LaOSe [I4/mmm, no. 139]
functional: r²SCAN
energy spacing of the two uppermost valence bands: 0.00 eV